DFT results

With r2SCAN, we obtain for TlCeNbO5 (C2/c) a hole effective mass at 4 degrees from the direction perpendicular to the bc plane of 2.0 m₀, an effective mass of holes in the b direction of 2.5 m₀ and a hole effective mass at 4° from the c axis of 5.5 m₀.
Calculations on GdVO4 (gadolinium orthovanadate) (No. 125) with r2SCAN yield an in-plane (ab) hole effective mass of 2.6 m₀ and a c-axis hole effective mass of 28 m₀.
With r²SCAN+rVV10, we obtain for La4MnSe7 (Cm) a hole mass m_h at 16 degrees from [101] of 2.1 m₀, an effective mass of holes in the b direction of 3.9 m₀ and a hole mass m_h at 10 degrees from [10−1] of 6.0 m₀.
With r²SCAN+U, we obtain for NaMnInF6 (No. 102) an in-plane (ab) hole effective mass of 21 m₀.
With r²SCAN+rVV10, we obtain for C8H16N2O6S (No. 15) a c-axis hole effective mass of 5.3 m₀, an effective mass of holes in the b direction of 10 m₀ and a m_h* normal to the bc plane of 14 m₀.
Calculations on K3Pb2NbS6 (C2/m) with r²SCAN+rVV10 yield an effective mass of holes in the b direction of 0.21 m₀ and a m_h* (∥ a) of 0.28 m₀.
With r²SCAN+rVV10, we obtain for KLiTlBi (R3m) an in-plane (ab) hole effective mass of 0.57 m₀ and a c-axis hole effective mass of 0.25 m₀.
With r2SCAN, we obtain for stillwellite PrSiBO5 a c-axis hole effective mass of 0.87 m₀.
Calculations on KZnAsSe3 (No. 11) with r²SCAN+rVV10 yield an effective mass of holes in the b direction of 0.31 m₀, a hole effective mass at 7 degrees from the direction perpendicular to the bc plane of 1.9 m₀ and a hole effective mass at 7° from the c axis of 7.6 m₀.
Calculations on C8H12N2O5 (No. 2) with r²SCAN+rVV10 yield a hole mass m_h at 5 degrees from [10−1] of 6.7 m₀ and a hole effective mass at 16° from the normal to the ac plane of 25 m₀.
Calculations on CaRhF5 (No. 15) with r2SCAN yield a c-axis hole effective mass of 2.5 m₀, a m_h* normal to the bc plane of 21 m₀ and an effective mass of holes in the b direction of 29 m₀.
With r²SCAN+rVV10, we obtain for NpCl2F (Cm) an effective mass of holes in the b direction of 32 m₀.
Calculations on C2H6N6 (No. 14) with r²SCAN+rVV10 yield an effective mass of holes along c* of 5.0 m₀, an effective mass of holes in the b direction of 14 m₀ and a m_h* (∥ a) of 42 m₀.
With r²SCAN+rVV10, we obtain for C14H10O5 (No. 2) a hole mass m_h at 28 degrees from [01−1] of 2.6 m₀, a hole mass m_h at 26 degrees from [111] of 11 m₀ and a hole effective mass at 27 degrees from the direction perpendicular to the bc plane of 37 m₀.
With r2SCAN, we obtain for PbPdTeO6 (No. 163) an in-plane (ab) hole effective mass of 1.3 m₀ and a c-axis hole effective mass of 0.79 m₀.
With r²SCAN+rVV10, we obtain for CaZn2(BO3)2 (P-3) an in-plane (ab) hole effective mass of 2.5 m₀ and a c-axis hole effective mass of 46 m₀.